Simulation summary

The (10-11) face of CaAl2Si2-type BaCd2As2 (13.9 Å thick film) was studied in r²SCAN, where its mean nearest-neighbour (NN) spacing equals 2.808 Å, its height difference between the highest and lowest nuclei in the film equals 13.55 Å and its minimum distance between any two atoms equals 2.605 Å.

The (110) surface of CsKSnCl6 (F-43m) (14.9 Å film) was studied in WC, where its theoretical VBM–CBM gap equals 2.58 eV.

A neutral N vacancy in r-BN (R3m) (32-atom cell, B-rich) was studied in r2SCAN+rVV10 (remark: doubtful: it includes the strain energy of another functional's geometry), where its E_form equals 5.51 eV.

The (100) face of Cd2MgSe3 (I-4m2) (6.4 Å thick film) was studied in PBEsol, where its mean nearest-neighbour (NN) spacing equals 2.569 Å, its height difference between the highest and lowest nuclei in the film equals 4.660 Å and its minimum distance between any two atoms equals 2.509 Å.

Within PBE+D3, MgO (Fm-3m) is found to have a theoretical VBM–CBM gap of 4.69 eV. As measured, MgO (Fm-3m) has a band gap of 7.77 eV (rocksalt, 300 K).

The (110) surface of zinc-blende InP (F-43m) (6.2 Å film) was studied in WC, where its theoretical VBM–CBM gap equals 0.54 eV. In experiments on bulk InP (cubic (-43m), F-43m), the band gap is 1.35 eV.

A neutral Se monovacancy (next to 3 Mo) in NbMoS2Se2 (P3m1) (24 atoms per supercell) was studied in PBE+D3(BJ) (remark: doubtful), where its DOS near EF (about ±0.4 eV) equals 0.518 states/eV per atom.

rock-salt ZnS (Fm-3m) was studied in PET-OMat-S (machine-learned potential), where its highest Γ-point phonon frequency of the simulation cell equals 260.3 cm⁻¹.

The (11-20) face of Cd2PCl (R3m) (6.5 Å thick film) was studied in r2SCAN+D4, where its electron affinity χ equals 3.85 eV.

Within r²SCAN, the (100) face of WTi5C6 (C2/m) (6.4 Å thick film) is found to have a WF of 3.98 eV.

Within rSCAN, the (001) face of W3Ge2Si4 (C2/m) (9.0 Å thick film) is found to have a theoretical VBM–CBM gap of 0.00 eV.

The (111) surface of PbF2 (Fm-3m) (13.8 Å film) was studied in HSE06@PBE, where its electron affinity χ equals 2.20 eV.

CaI2 (Pnnm) was studied in PBEsol, where its formation energy from the elements equals -1.79 eV/atom. In experiments on CaI2 (P-3m1), the formation enthalpy is -533.5 kJ/mol (single crystal, 298 K).

Within PBE, the (100) face of Al2AsSb (P-4m2) (10.6 Å thick film) is found to have an electron affinity χ of 4.39 eV.

Within PBEsol, the (001) face of α-cristobalite-like CO2 (5.6 Å thick film) is found to have a γ_surf of -0.46 J/m².

Within r²SCAN, the (100) surface of V3B2 (P4/mbm) (8.5 Å film) is found to have a mean nearest-neighbour (NN) spacing of 2.030 Å, a height difference between the highest and lowest nuclei in the film of 7.444 Å and a minimum distance between any two atoms of 1.727 Å.

Within HSE06@PBE, Mg2SSe (P-4m2) is found to have a theoretical width of the largest electronic gap close to EF of 3.666 eV and a theoretical E_LUMO − E_HOMO of 3.666 eV.

Within MACE-MPA-0 (machine-learned potential), Sc3Hf2ZrFeTe2 (Amm2) is found to have a formation energy from the elements of -0.58 eV/atom.

Sb replacing Ge in Ge3Si3N8 (R3) (sublattice concentration 1/6) was studied in mBJ, where its M_tot per cell equals 1 μ_B and its highest spin moment of any atom equals 0.232 μ_B.

N replacing O (next to 3 Al and 1 Mg) in MgZnAl4O8 (F-43m) (x_N = 3.12%) was studied in PBEsol (remark: doubtful), where its highest spin moment of any atom equals 0.459 μ_B.

Within PBE, Ge2Sc2S5 (P-3m1) is found to have a theoretical VBM–CBM gap of 0.91 eV.

The (110) face of B1 SrTe (7.0 Å thick film) was studied in PET-OMAD-S (machine-learned potential), where its γ_surf equals 0.64 J/m².

The (100) face of BaCdPF (P4/nmm) (10.9 Å thick film) was studied in HSE06, where its IP equals 4.06 eV.

The (100) surface of stishovite (SiO2) (P42/mnm) (10.5 Å film) was studied in PBEsol, where its γ_surf equals 1.31 J/m². Experimentally, SiO2 (amorphous) has a mean surface energy of 0.259 J/m² (296 K, surface enthalpy, dried precipitated silica gel, heat of solution calorimetry).

Within r²SCAN, In substituting for Pd in kotulskite (PdTe) (P63/mmc) (1 in 16) is found to have a ΔE_sub of 0.59 eV.

Within PBE0@PBE, a sheet of BiSbTe3 (C2/m) (thickness 1 layer) is found to have a theoretical smallest direct gap of 1.978 eV.

The (100) face of TiW2 (C2/m) (11.8 Å thick film) was studied in PBE, where its theoretical VBM–CBM gap equals 0.00 eV.

Within MEAM (force field), the (11-20) surface of CoNi (R-3m) (4.9 Å film) is found to have a γ_surf of 2.02 J/m².

Within r²SCAN, the (010) face of VSn2 (Fddd) (9.5 Å thick film) is found to have a WF of 4.09 eV.

KLaSiCO6 (Pmn21) was studied in PBE+D3(BJ) (remark: doubtful: it includes the strain energy of another functional's geometry), where its formation energy from the elements equals -2.41 eV/atom.

Within PBE+D4, substitutional Sb in trigonal Te (sublattice concentration 1/27) (remark: doubtful: it includes the strain energy of another functional's geometry) is found to have a ΔE_sub of -0.01 eV.

Within PBEsol, a (10-10) film of ScCuSi (thickness: approx. 11 Å, indexing: ordered cell, substitution: Li for outermost Sc) is found to have a WF of 3.82 eV.